Simulation summary

Calculations on gaseous InMe2(OH) (name: hydroxodimethylindium) with binary-encounter-Bethe (BEB) theory on G0W0 levels//ωB97X-D3(BJ) (remark: not checked against measurements) yield a ⟨σ$_{ion}$ v⟩ for Maxwellian electrons at kT_e = 2 eV of 3e-16 m³/s, a ⟨σ$_{ion}$ v⟩ for Maxwellian electrons at kT_e = 3 eV of 2.5e-15 m³/s, a ⟨σ$_{ion}$ v⟩ for Maxwellian electrons at kT_e = 5 eV of 1.7e-14 m³/s and a ⟨σ$_{ion}$ v⟩ for Maxwellian electrons at kT_e = 10 eV of 8.7e-14 m³/s.

With binary-encounter-Bethe (BEB) theory on G0W0 levels//ωB97X-D3(BJ), we obtain for gaseous RuCpCl (name: chloro(cyclopentadienyl)ruthenium) (remark: not checked against measurements) a ⟨σ$_{ion}$ v⟩ for Maxwellian electrons at kT_e = 2 eV of 1.1e-15 m³/s, a ⟨σ$_{ion}$ v⟩ for Maxwellian electrons at kT_e = 3 eV of 7.1e-15 m³/s, a ⟨σ$_{ion}$ v⟩ for Maxwellian electrons at kT_e = 5 eV of 3.8e-14 m³/s and a ⟨σ$_{ion}$ v⟩ for Maxwellian electrons at kT_e = 10 eV of 1.7e-13 m³/s.

Calculations on gaseous GeCl3(OMe) (name: trichloro(methoxy)germane) with binary-encounter-Bethe (BEB) theory on G0W0 levels//ωB97X-D3(BJ) (remark: not checked against measurements) yield a ⟨σ$_{ion}$ v⟩ for Maxwellian electrons at kT_e = 2 eV of 2.3e-16 m³/s, a ⟨σ$_{ion}$ v⟩ for Maxwellian electrons at kT_e = 3 eV of 2.5e-15 m³/s, a ⟨σ$_{ion}$ v⟩ for Maxwellian electrons at kT_e = 5 eV of 1.9e-14 m³/s and a ⟨σ$_{ion}$ v⟩ for Maxwellian electrons at kT_e = 10 eV of 1.1e-13 m³/s.

With binary-encounter-Bethe (BEB) theory on G0W0 levels//ωB97X-D3(BJ), we obtain for gaseous Ti(SiMe3)Cl3 (name: trichloro(trimethylsilyl)titanium) (remark: not checked against measurements) a ⟨σ$_{ion}$ v⟩ for Maxwellian electrons at kT_e = 2 eV of 5.8e-16 m³/s, a ⟨σ$_{ion}$ v⟩ for Maxwellian electrons at kT_e = 3 eV of 5.2e-15 m³/s, a ⟨σ$_{ion}$ v⟩ for Maxwellian electrons at kT_e = 5 eV of 3.6e-14 m³/s and a ⟨σ$_{ion}$ v⟩ for Maxwellian electrons at kT_e = 10 eV of 1.9e-13 m³/s.

With binary-encounter-Bethe (BEB) theory on G0W0 levels//ωB97X-D3(BJ), we obtain for gaseous Nb(SH)3 (name: tris(sulfanyl)niobium) (remark: not checked against measurements) a ⟨σ$_{ion}$ v⟩ for Maxwellian electrons at kT_e = 2 eV of 1e-15 m³/s, a ⟨σ$_{ion}$ v⟩ for Maxwellian electrons at kT_e = 3 eV of 6.9e-15 m³/s, a ⟨σ$_{ion}$ v⟩ for Maxwellian electrons at kT_e = 5 eV of 3.7e-14 m³/s and a ⟨σ$_{ion}$ v⟩ for Maxwellian electrons at kT_e = 10 eV of 1.6e-13 m³/s.

Calculations on gaseous SiEt(NMe2)2 (name: bis(dimethylamido)(ethyl)silicon) with binary-encounter-Bethe (BEB) theory on G0W0 levels//ωB97X-D3(BJ) (remark: not checked against measurements) yield a ⟨σ$_{ion}$ v⟩ for Maxwellian electrons at kT_e = 2 eV of 1.3e-15 m³/s, a ⟨σ$_{ion}$ v⟩ for Maxwellian electrons at kT_e = 3 eV of 7.7e-15 m³/s, a ⟨σ$_{ion}$ v⟩ for Maxwellian electrons at kT_e = 5 eV of 4.2e-14 m³/s and a ⟨σ$_{ion}$ v⟩ for Maxwellian electrons at kT_e = 10 eV of 2e-13 m³/s.

With binary-encounter-Bethe (BEB) theory on G0W0 levels//ωB97X-D3(BJ), we obtain for gaseous Mo(CO)2(NH3) (name: amminedicarbonylmolybdenum) (remark: not checked against measurements; a ground state's spin is unsure) a ⟨σ$_{ion}$ v⟩ for Maxwellian electrons at kT_e = 2 eV of 2.6e-15 m³/s, a ⟨σ$_{ion}$ v⟩ for Maxwellian electrons at kT_e = 3 eV of 1.1e-14 m³/s, a ⟨σ$_{ion}$ v⟩ for Maxwellian electrons at kT_e = 5 eV of 4.5e-14 m³/s and a ⟨σ$_{ion}$ v⟩ for Maxwellian electrons at kT_e = 10 eV of 1.6e-13 m³/s.

With binary-encounter-Bethe (BEB) theory on G0W0 levels//ωB97X-D3(BJ), we obtain for gaseous CFClBr2 (name: dibromochlorofluoromethane) (remark: not checked against measurements) a ⟨σ$_{ion}$ v⟩ for Maxwellian electrons at kT_e = 2 eV of 2.9e-16 m³/s, a ⟨σ$_{ion}$ v⟩ for Maxwellian electrons at kT_e = 3 eV of 2.7e-15 m³/s, a ⟨σ$_{ion}$ v⟩ for Maxwellian electrons at kT_e = 5 eV of 1.9e-14 m³/s and a ⟨σ$_{ion}$ v⟩ for Maxwellian electrons at kT_e = 10 eV of 9.8e-14 m³/s.